Relaxed structures from a DFT study of GaMe3 adsorbed on GaN(0001), with three F for every four top Ga atoms

They can include metastable forms and reference structures, such as a clean host or a free molecule. Learned potentials proposed many of the starting structures, and made any amorphous part.

A slab (C3F9Ga49H18N48), relaxed in r2SCAN+rVV10 with the first 57 atoms held:
127
Lattice="11.0056 0 0 -5.5028 9.5311 0 0 0 32" pbc="T T F"
H 1.827 0.012 5
H -0.903 1.589 5
H 1.827 3.165 5
H 7.33 3.189 5
H 4.599 4.766 5
H 7.33 6.342 5
H 1.827 6.366 5
H -0.903 7.943 5
H 1.827 9.519 5
N 7.339 0.003 6.02
N 4.586 1.589 5.953
N 10.085 1.589 6.02
N 1.836 3.18 6.02
N 7.339 3.174 6.02
N -0.917 4.766 5.953
N 4.582 4.766 6.02
N -3.667 6.357 6.02
N 1.836 6.351 6.02
N -0.921 7.943 6.02
N 4.586 7.943 5.953
N -3.667 9.528 6.02
Ga 3.708 0.068 6.603
Ga 0.917 1.589 6.64
Ga 6.341 1.589 6.603
Ga 3.708 3.109 6.603
Ga -1.795 3.245 6.603
Ga 0.839 4.766 6.603
Ga 6.42 4.766 6.64
Ga -1.795 6.286 6.603
Ga 3.708 6.422 6.603
Ga 0.917 7.943 6.64
Ga 6.341 7.943 6.603
Ga 3.708 9.463 6.603
N 3.668 0 8.559
N 9.171 0 8.559
N 0.917 1.589 8.559
N 6.42 1.589 8.559
N -1.834 3.177 8.559
N 3.668 3.177 8.559
N 0.917 4.766 8.559
N 6.42 4.766 8.559
N -1.834 6.354 8.559
N 3.668 6.354 8.559
N -4.586 7.943 8.559
N 0.917 7.943 8.559
Ga 1.834 0 9.197
Ga 7.337 0 9.197
Ga -0.917 1.589 9.197
Ga 4.586 1.589 9.197
Ga 1.834 3.177 9.197
Ga 7.337 3.177 9.197
Ga -0.917 4.766 9.197
Ga 4.586 4.766 9.197
Ga -3.668 6.354 9.197
Ga 1.834 6.354 9.197
Ga -0.917 7.943 9.197
Ga 4.586 7.943 9.197
N 1.838 0.004 11.13
N 7.333 -0.001 11.143
N -0.913 1.592 11.139
N 4.586 1.582 11.148
N 1.838 3.166 11.136
N 7.337 3.175 11.141
N -0.92 4.767 11.138
N 4.586 4.763 11.136
N 7.336 6.353 11.144
N 4.59 7.948 11.136
N -0.923 7.951 11.133
N 1.831 6.358 11.154
Ga 9.173 0.005 11.788
Ga 0.923 1.577 11.804
Ga 6.418 1.591 11.805
Ga -1.834 3.179 11.798
Ga 3.673 3.171 11.799
Ga 0.91 4.741 11.758
Ga 6.417 4.757 11.787
Ga -1.825 6.363 11.785
Ga 3.69 6.359 11.764
Ga -4.58 7.96 11.783
Ga 0.893 7.959 11.777
Ga -1.845 9.53 11.815
N 9.174 0.004 13.722
N 0.932 1.569 13.729
N -1.827 3.192 13.738
N 3.68 3.175 13.734
N 0.919 4.747 13.721
N 6.406 4.759 13.728
N -1.829 6.367 13.724
N 3.673 6.366 13.731
N 0.877 7.94 13.744
N -4.583 7.958 13.72
N 6.427 1.584 13.753
N -1.848 9.518 13.754
Ga 1.829 6.35 14.08
Ga 7.324 6.346 14.223
Ga 7.356 0.006 14.359
Ga -0.911 1.598 14.354
Ga 4.586 1.586 14.378
Ga 1.85 3.155 14.374
Ga 7.343 3.178 14.398
Ga -0.923 4.769 14.383
Ga 4.581 4.754 14.404
Ga 4.59 7.962 14.38
Ga -0.963 7.947 14.476
Ga -3.669 9.525 14.468
F 4.509 1.412 16.14
F -0.831 1.58 16.118
F 1.805 3.154 16.131
F 7.368 3.287 16.143
F 4.496 4.893 16.144
F -0.761 5.098 16.113
F -3.545 6.507 16.085
F 4.76 7.949 16.135
F 1.852 9.224 16.109
H 0.972 0.94 16.328
H 0.279 8.36 16.303
C 1.689 0.109 16.521
C -0.764 8.032 16.527
H 2.429 0.675 17.102
H -0.587 7.11 17.088
Ga -2.792 7.9 17.106
H -4.571 9.108 17.124
H -0.905 8.928 17.159
C -2.979 7.42 18.959
H -2.423 6.501 19.142
H -4.033 7.247 19.171
H -2.6 8.212 19.603

A slab (C3F9Ga49H18N48), relaxed in r2SCAN+rVV10 with the first 57 atoms held:
127
Lattice="11.0056 0 0 -5.5028 9.5311 0 0 0 32" pbc="T T F"
H 1.827 0.012 5
H -0.903 1.589 5
H 1.827 3.165 5
H 7.33 3.189 5
H 4.599 4.766 5
H 7.33 6.342 5
H 1.827 6.366 5
H -0.903 7.943 5
H 1.827 9.519 5
N 7.339 0.003 6.02
N 4.586 1.589 5.953
N 10.085 1.589 6.02
N 1.836 3.18 6.02
N 7.339 3.174 6.02
N -0.917 4.766 5.953
N 4.582 4.766 6.02
N -3.667 6.357 6.02
N 1.836 6.351 6.02
N -0.921 7.943 6.02
N 4.586 7.943 5.953
N -3.667 9.528 6.02
Ga 3.708 0.068 6.603
Ga 0.917 1.589 6.64
Ga 6.341 1.589 6.603
Ga 3.708 3.109 6.603
Ga -1.795 3.245 6.603
Ga 0.839 4.766 6.603
Ga 6.42 4.766 6.64
Ga -1.795 6.286 6.603
Ga 3.708 6.422 6.603
Ga 0.917 7.943 6.64
Ga 6.341 7.943 6.603
Ga 3.708 9.463 6.603
N 3.668 0 8.559
N 9.171 0 8.559
N 0.917 1.589 8.559
N 6.42 1.589 8.559
N -1.834 3.177 8.559
N 3.668 3.177 8.559
N 0.917 4.766 8.559
N 6.42 4.766 8.559
N -1.834 6.354 8.559
N 3.668 6.354 8.559
N -4.586 7.943 8.559
N 0.917 7.943 8.559
Ga 1.834 0 9.197
Ga 7.337 0 9.197
Ga -0.917 1.589 9.197
Ga 4.586 1.589 9.197
Ga 1.834 3.177 9.197
Ga 7.337 3.177 9.197
Ga -0.917 4.766 9.197
Ga 4.586 4.766 9.197
Ga -3.668 6.354 9.197
Ga 1.834 6.354 9.197
Ga -0.917 7.943 9.197
Ga 4.586 7.943 9.197
N -0.907 1.591 11.146
N 4.605 1.62 11.112
N 7.352 3.186 11.13
N 4.584 4.779 11.142
N 7.337 6.343 11.138
N -0.921 7.932 11.128
N 4.582 7.942 11.142
N -3.68 9.53 11.127
N 1.824 3.162 11.153
N -0.915 4.759 11.154
N 1.825 6.357 11.157
N 1.828 9.522 11.154
Ga 3.681 0.028 11.684
Ga 9.183 0.007 11.786
Ga 0.913 1.57 11.828
Ga 6.433 1.613 11.771
Ga 3.667 3.188 11.781
Ga 9.174 3.168 11.817
Ga 0.917 4.758 11.812
Ga 6.42 4.754 11.802
Ga -1.839 6.341 11.79
Ga 3.662 6.362 11.812
Ga 0.893 7.936 11.803
Ga 6.419 7.928 11.773
N 3.707 0.085 13.574
N 9.167 0.009 13.727
N 6.448 1.623 13.71
N 3.672 3.19 13.715
N 6.428 4.739 13.727
N -1.837 6.35 13.749
N 6.425 7.922 13.715
N 0.925 1.516 13.805
N -1.822 3.156 13.763
N 0.927 4.748 13.764
N 3.65 6.377 13.767
N 0.833 7.95 13.79
Ga 7.316 0 14.224
Ga 4.607 1.624 14.314
Ga -1.056 8.01 14.295
Ga -3.568 9.446 14.273
Ga 1.859 3.154 14.37
Ga 7.36 3.178 14.45
Ga -0.908 4.76 14.382
Ga 4.586 4.776 14.369
Ga 7.326 6.341 14.384
Ga 1.813 6.354 14.422
Ga 4.591 7.953 14.373
Ga 10.075 1.571 14.488
F -2.499 8.426 15.644
F 7.463 0.129 16.085
F 4.753 1.301 16.053
F 1.861 2.919 16.132
F 4.565 4.644 16.124
F -1.062 4.653 16.149
F 7.156 6.11 16.132
F 4.747 8.259 16.112
F 1.654 6.508 16.163
H 0.298 1.98 16.332
H 6.929 4.324 16.253
C -0.749 1.666 16.543
C 7.203 3.276 16.537
H 6.267 2.948 17.001
H 10.41 0.746 17.113
Ga 8.201 1.556 17.083
H -0.907 2.563 17.168
H 7.918 3.691 17.271
C 8.009 1.026 18.923
H 8.456 0.041 19.053
H 6.949 0.971 19.171
H 8.498 1.739 19.586

A slab (C3F9Ga49H18N48), relaxed in r2SCAN+rVV10 with the first 57 atoms held:
127
Lattice="11.0056 0 0 -5.5028 9.5311 0 0 0 32" pbc="T T F"
H 1.827 0.012 5
H -0.903 1.589 5
H 1.827 3.165 5
H 7.33 3.189 5
H 4.599 4.766 5
H 7.33 6.342 5
H 1.827 6.366 5
H -0.903 7.943 5
H 1.827 9.519 5
N 7.339 0.003 6.02
N 4.586 1.589 5.953
N 10.085 1.589 6.02
N 1.836 3.18 6.02
N 7.339 3.174 6.02
N -0.917 4.766 5.953
N 4.582 4.766 6.02
N -3.667 6.357 6.02
N 1.836 6.351 6.02
N -0.921 7.943 6.02
N 4.586 7.943 5.953
N -3.667 9.528 6.02
Ga 3.708 0.068 6.603
Ga 0.917 1.589 6.64
Ga 6.341 1.589 6.603
Ga 3.708 3.109 6.603
Ga -1.795 3.245 6.603
Ga 0.839 4.766 6.603
Ga 6.42 4.766 6.64
Ga -1.795 6.286 6.603
Ga 3.708 6.422 6.603
Ga 0.917 7.943 6.64
Ga 6.341 7.943 6.603
Ga 3.708 9.463 6.603
N 3.668 0 8.559
N 9.171 0 8.559
N 0.917 1.589 8.559
N 6.42 1.589 8.559
N -1.834 3.177 8.559
N 3.668 3.177 8.559
N 0.917 4.766 8.559
N 6.42 4.766 8.559
N -1.834 6.354 8.559
N 3.668 6.354 8.559
N -4.586 7.943 8.559
N 0.917 7.943 8.559
Ga 1.834 0 9.197
Ga 7.337 0 9.197
Ga -0.917 1.589 9.197
Ga 4.586 1.589 9.197
Ga 1.834 3.177 9.197
Ga 7.337 3.177 9.197
Ga -0.917 4.766 9.197
Ga 4.586 4.766 9.197
Ga -3.668 6.354 9.197
Ga 1.834 6.354 9.197
Ga -0.917 7.943 9.197
Ga 4.586 7.943 9.197
N 1.828 0.003 11.129
N 4.607 1.615 11.117
N 1.82 3.164 11.146
N 7.353 3.18 11.135
N -0.916 4.757 11.141
N 4.586 4.773 11.141
N 7.339 6.345 11.142
N 1.818 6.359 11.149
N -0.919 7.934 11.133
N 4.583 7.947 11.135
N -0.913 1.591 11.162
N 1.829 9.521 11.152
Ga 3.683 0.026 11.696
Ga 9.171 -0.001 11.805
Ga 0.917 1.576 11.826
Ga 6.439 1.601 11.792
Ga -1.83 3.185 11.841
Ga 3.656 3.179 11.766
Ga 6.428 4.748 11.779
Ga 0.906 4.759 11.818
Ga -1.825 6.332 11.788
Ga 3.655 6.368 11.774
Ga 0.9 7.942 11.816
Ga 6.416 7.939 11.761
N 3.71 0.083 13.598
N 6.449 1.613 13.725
N 3.661 3.191 13.705
N 0.909 4.748 13.744
N 6.421 4.753 13.733
N -1.835 6.335 13.74
N 3.648 6.373 13.717
N 6.422 7.937 13.708
N 3.66 9.509 13.749
N 0.947 1.525 13.809
N -1.833 3.185 13.785
N 0.839 7.942 13.797
Ga 4.559 4.783 14.22
Ga 4.613 1.628 14.313
Ga -3.667 6.361 14.275
Ga -1.044 7.991 14.268
Ga -3.569 9.455 14.289
Ga 10.086 1.571 14.397
Ga 1.834 3.172 14.396
Ga 1.806 6.339 14.386
Ga 4.579 7.94 14.39
Ga 1.817 9.524 14.367
Ga 7.348 3.175 14.467
Ga -0.893 4.756 14.568
F -2.527 8.36 15.641
F 7.316 0.079 16.137
F 4.603 1.552 16.084
F 4.715 4.691 16.103
F 7.198 6.022 16.138
F 1.955 6.43 16.137
F 4.9 7.744 16.116
F 10.013 1.569 16.163
F 1.9 3.137 16.152
H 7.62 1.923 16.331
C 7.264 2.96 16.541
C -0.802 4.875 16.517
H 0.093 5.434 16.791
H -0.697 3.87 16.928
H -1.669 5.376 16.946
H 6.388 2.548 17.083
Ga 6.282 4.705 17.115
H 8.082 3.261 17.208
C 6.043 5.159 18.957
H 5.562 6.136 18.991
H 5.405 4.42 19.438
H 7.004 5.203 19.466

A slab (C3F9Ga49H18N48), relaxed in r2SCAN+rVV10 with the first 57 atoms held:
127
Lattice="11.0056 0 0 -5.5028 9.5311 0 0 0 32" pbc="T T F"
H 1.827 0.012 5
H -0.903 1.589 5
H 1.827 3.165 5
H 7.33 3.189 5
H 4.599 4.766 5
H 7.33 6.342 5
H 1.827 6.366 5
H -0.903 7.943 5
H 1.827 9.519 5
N 7.339 0.003 6.02
N 4.586 1.589 5.953
N 10.085 1.589 6.02
N 1.836 3.18 6.02
N 7.339 3.174 6.02
N -0.917 4.766 5.953
N 4.582 4.766 6.02
N -3.667 6.357 6.02
N 1.836 6.351 6.02
N -0.921 7.943 6.02
N 4.586 7.943 5.953
N -3.667 9.528 6.02
Ga 3.708 0.068 6.603
Ga 0.917 1.589 6.64
Ga 6.341 1.589 6.603
Ga 3.708 3.109 6.603
Ga -1.795 3.245 6.603
Ga 0.839 4.766 6.603
Ga 6.42 4.766 6.64
Ga -1.795 6.286 6.603
Ga 3.708 6.422 6.603
Ga 0.917 7.943 6.64
Ga 6.341 7.943 6.603
Ga 3.708 9.463 6.603
N 3.668 0 8.559
N 9.171 0 8.559
N 0.917 1.589 8.559
N 6.42 1.589 8.559
N -1.834 3.177 8.559
N 3.668 3.177 8.559
N 0.917 4.766 8.559
N 6.42 4.766 8.559
N -1.834 6.354 8.559
N 3.668 6.354 8.559
N -4.586 7.943 8.559
N 0.917 7.943 8.559
Ga 1.834 0 9.197
Ga 7.337 0 9.197
Ga -0.917 1.589 9.197
Ga 4.586 1.589 9.197
Ga 1.834 3.177 9.197
Ga 7.337 3.177 9.197
Ga -0.917 4.766 9.197
Ga 4.586 4.766 9.197
Ga -3.668 6.354 9.197
Ga 1.834 6.354 9.197
Ga -0.917 7.943 9.197
Ga 4.586 7.943 9.197
N -0.913 1.581 11.147
N 1.821 3.163 11.141
N 7.347 3.179 11.13
N -0.915 4.764 11.135
N 4.554 4.763 11.116
N -3.659 6.355 11.128
N 1.824 6.371 11.135
N -0.915 7.946 11.147
N 4.602 7.948 11.146
N -3.666 9.524 11.145
N 7.339 0.008 11.157
N 4.596 1.587 11.157
Ga 6.397 4.769 11.692
Ga 0.917 1.562 11.814
Ga 6.435 1.604 11.807
Ga -1.819 3.176 11.789
Ga 3.653 3.168 11.764
Ga 0.916 4.773 11.771
Ga -1.822 6.35 11.789
Ga 3.66 6.372 11.767
Ga -4.568 7.936 11.822
Ga 0.914 7.956 11.818
Ga -1.841 9.528 11.816
Ga 3.675 9.524 11.817
N 6.325 4.768 13.591
N -1.824 3.18 13.735
N 3.631 3.17 13.734
N 0.919 4.776 13.704
N -1.822 6.338 13.738
N 3.653 6.369 13.697
N 3.676 0.015 13.756
N 0.923 1.55 13.761
N 6.453 1.664 13.79
N -4.534 7.89 13.775
N 0.918 7.968 13.765
N 3.684 9.509 13.766
Ga 4.537 4.787 14.245
Ga 4.601 1.591 14.306
Ga 1.78 3.174 14.259
Ga 7.363 3.316 14.291
Ga 7.353 6.239 14.281
Ga 7.355 0.02 14.423
Ga 10.084 1.576 14.395
Ga -0.911 4.764 14.422
Ga 1.829 6.374 14.364
Ga -0.92 7.947 14.394
Ga 4.615 7.918 14.39
Ga -3.649 9.487 14.579
F 7.696 4.757 15.656
H 1.978 2.264 16.138
F 4.728 4.541 16.084
F -0.557 4.665 16.138
F 2.046 6.173 16.106
F 4.797 7.634 16.119
F -1.058 7.891 16.144
F 7.282 0.21 16.165
F -0.86 1.666 16.152
F 4.624 1.822 16.158
H 1.939 4.189 16.15
C -3.663 9.373 16.529
C 2.082 3.224 16.668
H -3.692 8.316 16.802
H 0.948 0.316 16.939
H 2.749 0.254 16.964
Ga 3.919 3.255 17.338
H 1.25 3.212 17.374
H 6.061 3.024 18.57
C 5.051 3.288 18.881
H 5.057 4.289 19.311
H 4.71 2.576 19.631

A slab (F9Ga48H9N48), relaxed in r2SCAN+rVV10 with the first 57 atoms held:
114
Lattice="11.0056 0 0 -5.5028 9.5311 0 0 0 28" pbc="T T F"
H 1.827 0.012 5
H -0.903 1.589 5
H 1.827 3.165 5
H 7.33 3.189 5
H 4.599 4.766 5
H 7.33 6.342 5
H 1.827 6.366 5
H -0.903 7.943 5
H 1.827 9.519 5
N 7.339 0.003 6.02
N 4.586 1.589 5.953
N 10.085 1.589 6.02
N 1.836 3.18 6.02
N 7.339 3.174 6.02
N -0.917 4.766 5.953
N 4.582 4.766 6.02
N -3.667 6.357 6.02
N 1.836 6.351 6.02
N -0.921 7.943 6.02
N 4.586 7.943 5.953
N -3.667 9.528 6.02
Ga 3.708 0.068 6.603
Ga 0.917 1.589 6.64
Ga 6.341 1.589 6.603
Ga 3.708 3.109 6.603
Ga -1.795 3.245 6.603
Ga 0.839 4.766 6.603
Ga 6.42 4.766 6.64
Ga -1.795 6.286 6.603
Ga 3.708 6.422 6.603
Ga 0.917 7.943 6.64
Ga 6.341 7.943 6.603
Ga 3.708 9.463 6.603
N 3.668 0 8.559
N 9.171 0 8.559
N 0.917 1.589 8.559
N 6.42 1.589 8.559
N -1.834 3.177 8.559
N 3.668 3.177 8.559
N 0.917 4.766 8.559
N 6.42 4.766 8.559
N -1.834 6.354 8.559
N 3.668 6.354 8.559
N -4.586 7.943 8.559
N 0.917 7.943 8.559
Ga 1.834 0 9.197
Ga 7.337 0 9.197
Ga -0.917 1.589 9.197
Ga 4.586 1.589 9.197
Ga 1.834 3.177 9.197
Ga 7.337 3.177 9.197
Ga -0.917 4.766 9.197
Ga 4.586 4.766 9.197
Ga -3.668 6.354 9.197
Ga 1.834 6.354 9.197
Ga -0.917 7.943 9.197
Ga 4.586 7.943 9.197
N -0.894 1.577 11.149
N 7.341 3.19 11.15
N -0.911 4.757 11.109
N 7.325 6.351 11.107
N -0.91 7.952 11.108
N 7.335 0.023 11.15
N 4.605 1.599 11.156
N 1.833 3.153 11.153
N 4.569 4.777 11.153
N 1.822 6.356 11.15
N 4.564 7.932 11.151
N -3.662 9.525 11.15
Ga -1.835 6.354 11.699
Ga 3.692 0.001 11.775
Ga 9.171 0.001 11.811
Ga 0.93 1.566 11.843
Ga 6.433 1.613 11.839
Ga -1.811 3.175 11.766
Ga 3.669 3.177 11.816
Ga 0.907 4.746 11.773
Ga 6.408 4.784 11.78
Ga 3.644 6.355 11.835
Ga 6.406 7.926 11.764
Ga 0.909 7.964 11.773
N -1.836 6.354 13.58
N 9.17 0.002 13.745
N -1.768 3.18 13.696
N 0.879 4.717 13.712
N 6.397 4.825 13.717
N 6.39 7.887 13.695
N 0.883 7.997 13.705
N -1.771 9.52 13.715
N 0.965 1.505 13.847
N 6.471 1.675 13.843
N 3.669 3.178 13.753
N 3.574 6.356 13.84
Ga 7.429 3.321 14.288
Ga 1.673 6.358 14.276
Ga -3.59 9.385 14.282
Ga 7.35 0.021 14.411
Ga 4.598 1.607 14.413
Ga 10.097 1.57 14.409
Ga 1.845 3.159 14.414
Ga -0.965 4.836 14.356
Ga 4.565 4.766 14.414
Ga -3.586 6.364 14.353
Ga -0.953 7.863 14.359
Ga 4.564 7.947 14.405
F -2.694 4.8 15.577
F -0.085 6.376 15.578
F -2.745 7.864 15.578
F 4.347 1.341 16.128
F 9.798 1.85 16.116
F 1.733 3.512 16.129
F 4.916 4.697 16.131
F 4.949 8.068 16.114
F 1.748 9.173 16.122

A slab (F9Ga48H9N48), relaxed in r2SCAN+rVV10 with the first 57 atoms held:
114
Lattice="11.0056 0 0 -5.5028 9.5311 0 0 0 28" pbc="T T F"
H 1.827 0.012 5
H -0.903 1.589 5
H 1.827 3.165 5
H 7.33 3.189 5
H 4.599 4.766 5
H 7.33 6.342 5
H 1.827 6.366 5
H -0.903 7.943 5
H 1.827 9.519 5
N 7.339 0.003 6.02
N 4.586 1.589 5.953
N 10.085 1.589 6.02
N 1.836 3.18 6.02
N 7.339 3.174 6.02
N -0.917 4.766 5.953
N 4.582 4.766 6.02
N -3.667 6.357 6.02
N 1.836 6.351 6.02
N -0.921 7.943 6.02
N 4.586 7.943 5.953
N -3.667 9.528 6.02
Ga 3.708 0.068 6.603
Ga 0.917 1.589 6.64
Ga 6.341 1.589 6.603
Ga 3.708 3.109 6.603
Ga -1.795 3.245 6.603
Ga 0.839 4.766 6.603
Ga 6.42 4.766 6.64
Ga -1.795 6.286 6.603
Ga 3.708 6.422 6.603
Ga 0.917 7.943 6.64
Ga 6.341 7.943 6.603
Ga 3.708 9.463 6.603
N 3.668 0 8.559
N 9.171 0 8.559
N 0.917 1.589 8.559
N 6.42 1.589 8.559
N -1.834 3.177 8.559
N 3.668 3.177 8.559
N 0.917 4.766 8.559
N 6.42 4.766 8.559
N -1.834 6.354 8.559
N 3.668 6.354 8.559
N -4.586 7.943 8.559
N 0.917 7.943 8.559
Ga 1.834 0 9.197
Ga 7.337 0 9.197
Ga -0.917 1.589 9.197
Ga 4.586 1.589 9.197
Ga 1.834 3.177 9.197
Ga 7.337 3.177 9.197
Ga -0.917 4.766 9.197
Ga 4.586 4.766 9.197
Ga -3.668 6.354 9.197
Ga 1.834 6.354 9.197
Ga -0.917 7.943 9.197
Ga 4.586 7.943 9.197
N 1.832 0.004 11.15
N 4.564 1.567 11.117
N 10.069 1.61 11.116
N 1.826 3.205 11.115
N 7.335 3.177 11.15
N 4.618 4.757 11.115
N 1.836 6.356 11.15
N 4.615 7.951 11.117
N 1.825 9.499 11.115
N -0.916 4.764 11.187
N 7.335 6.352 11.185
N -0.914 7.944 11.185
Ga 9.171 0 11.712
Ga 0.902 1.615 11.723
Ga 6.404 1.562 11.717
Ga 3.669 3.177 11.712
Ga 3.7 6.354 11.717
Ga 3.654 0.003 11.84
Ga 9.157 3.174 11.84
Ga 0.927 4.777 11.84
Ga 6.425 4.751 11.846
Ga 0.927 7.931 11.846
Ga -4.581 7.957 11.84
Ga -1.834 6.354 11.853
N 9.171 0 13.61
N 6.358 1.48 13.609
N 0.855 1.697 13.613
N 3.669 3.177 13.61
N 3.793 6.353 13.609
N 3.618 0.029 13.833
N 9.121 3.146 13.833
N 6.42 4.707 13.837
N 0.969 4.794 13.833
N -1.834 6.354 13.828
N 0.969 7.913 13.837
N -4.586 8.001 13.833
Ga 7.401 0.021 14.327
Ga 10.074 1.522 14.328
Ga 4.572 1.654 14.326
Ga 1.899 3.156 14.328
Ga 4.535 4.721 14.327
Ga 4.536 7.987 14.326
Ga 1.729 0.182 14.41
Ga 7.232 2.993 14.41
Ga -0.906 4.747 14.43
Ga 2.047 6.353 14.41
Ga 7.317 6.355 14.433
Ga -0.907 7.96 14.433
F -0.048 0.39 15.657
F 7.939 1.353 15.656
F 2.439 1.825 15.656
F 5.455 2.783 15.656
F 3.113 4.92 15.656
F 3.118 7.787 15.656
F -0.753 4.483 16.17
F 7.017 6.357 16.173
F -0.76 8.222 16.173
